{"compound": "cubic CdTe", "system": "interstitial fluorine, lowest-energy structure on the migration pathway", "method": "HSE", "remark": "not checked against measurements", "isotropic principal value of the elastic dipole (positive if it expands the crystal) (charge -1, Fermi level at the valence band top) [eV]": -0.3}
{"compound": "Ru/Pt(100), single adatom at a close-packed step", "method": "transition-state theory on RPBE with r2SCAN+rVV10's prefactor", "remark": "the same calculation in r2SCAN+rVV10 missed its lab check on barriers; the prefactor is assumed, and may be tenfold off", "rate per path of descending the step by exchange (25 °C) [s⁻¹]": 130000, "rate per path of descending the step by exchange (100 °C) [s⁻¹]": 3.9e+06, "rate per path of descending the step by exchange (250 °C) [s⁻¹]": 1.9e+08, "rate per path of descending the step by exchange (400 °C) [s⁻¹]": 1.7e+09}
{"compound": "ZnEt2 adsorbed on GaN(0001), with H on three in four of the top Ga atoms", "system": "coverage 0.95 × 10¹⁴ cm⁻², molecular state", "method": "r2SCAN+rVV10", "remark": "partly dissociated, with a bond stretched by over 18%; the slab has an unscreened polarization field; at best metastable, as a reacted form is lower in r2SCAN+rVV10; a bond of the surface opens", "shortest bond from adsorbate Zn to surface Ga [Å]": 2.63, "shortest bond from adsorbate C to surface Ga [Å]": 2.10, "shortest bond from adsorbate Zn to surface H [Å]": 1.66, "largest change in Zn-C bond length on adsorption [Å]": 0.381, "largest change in C-H bond length on adsorption [Å]": 0.018}
{"compound": "gaseous MoCl4(NCMe)", "system": "name: (acetonitrile)tetrachloromolybdenum", "method": "G0W0@ωB97X-D3(BJ)//ωB97X-D3(BJ)", "remark": "not checked against measurements", "binding energy of occupied level 13 (counted from the highest, with levels of like energy grouped) [eV]": 13.4, "binding energy of occupied level 14 (counted from the highest, with levels of like energy grouped) [eV]": 14.3, "binding energy of occupied level 15 (counted from the highest, with levels of like energy grouped) [eV]": 16.6, "binding energy of occupied level 16 (counted from the highest, with levels of like energy grouped) [eV]": 17.4, "binding energy of occupied level 17 (counted from the highest, with levels of like energy grouped) [eV]": 18.8, "binding energy of occupied level 18 (counted from the highest, with levels of like energy grouped) [eV]": 23.7}
{"compound": "cubic BN (F-43m) with S on 1.56% of the N sites (1.3×10²¹ cm⁻³)", "system": "periodic array of neutral dopants, at the undoped r2SCAN lattice, no spin-orbit coupling", "method": "HSE06 on r2SCAN geometries", "remark": "not checked against measurements", "shift on doping of the lowest level into which the conduction band edge splits [eV]": -0.231, "spectral weight of the lowest level into which the conduction band edge splits [%]": 33, "shift on doping of the second-lowest level into which the conduction band edge splits [eV]": -0.176, "spectral weight of the second-lowest level into which the conduction band edge splits [%]": 66}
{"compound": "cubic BN", "system": "iron–vacancy pair moving on the boron sublattice, path: the lowest for long-range travel, charge -3", "method": "r²SCAN", "remark": "not checked against measurements", "lowest principal value of the saddle's elastic dipole less the ground state's orientation average (positive if it expands the crystal) [eV]": -7.4, "middle principal value of the saddle's elastic dipole less the ground state's orientation average (positive if it expands the crystal) [eV]": -2.2, "highest principal value of the saddle's elastic dipole less the ground state's orientation average (positive if it expands the crystal) [eV]": 23.4}
{"compound": "clean rutile SnO2(110)", "system": "ordered monolayer of the carboxylic acid C12H25NO2 (R-COOH → RCOO* + H*, R = 11-aminoundecyl, H* on a surface anion), Γ = 3.11 molecules nm⁻², 2/cell", "method": "r2SCAN+rVV10 on rev-vdW-DF2 geometries", "remark": "this kind of calculation missed its lab check; sensitive to the slab's thickness; such changes were mostly too negative", "change in work function on coating (the step in the vacuum level, with no band bending) [eV]": -2.56}
{"compound": "monoclinic HfO2", "space_group": "P2_1/c, #14", "system": "oxygen interstitial next to interstitial hydrogen, spin-polarized, total moment 0 μB at charge state +1 and 1 μB at charge state 0, not the lowest-energy structure but a metastable one at charge state 0", "method": "HISS + one-dimensional multiphonon theory with HSE06 coupling", "remark": "a lower electronic state was found; one charge is never the lowest (negative U); from an extrapolated curve; other routes probably dominate; such values missed their lab check badly, and real capture can be far faster", "direct multiphonon capture cross-section at 300 K (electron capture at charge +1) [cm²]": 4.6e-15}
{"compound": "Ru", "space_group": "Fm-3m, #225", "system": "under [110] uniaxial tensile stress", "method": "GGA-PBEsol", "remark": "past the first instability in r2SCAN", "true tensile stress (at 17.5% tensile strain) [GPa]": 39.2}
{"compound": "pristine Mo(110)", "system": "band of the rock of CH3 bonded to N (the highest in wavenumber of 4 such; one mode per cell) at the reacting site after the step SiMe3(NMe2) → SiMe3* + NMe2*, 1.1 nm² surface cell", "method": "r2SCAN+rVV10", "remark": "such values missed their lab check in r2SCAN+rVV10; the product may have lower forms", "harmonic wavenumber [cm-1]": 1195, "harmonic wavenumber with D in place of H [cm-1]": 1059}
{"compound": "alpha-quartz GeO2", "space_group": "P3_121, #152", "system": "interstitial potassium", "method": "r²SCAN", "distance from the K atom to its nearest neighbour, O (charge +1) [Å]": 2.39}
{"compound": "F_i defect in amorphous Ga-Zn oxide, cation ratio Ga:Zn = 1:5", "method": "DD-PBE0", "remark": "a learned potential made the glass; not checked against measurements; a lower hop is often missed; one hop doesn't show how mobile it is", "standard deviation over sites of the lowest single-hop barrier (charge -1, F moves to another place) [eV]": 0.31}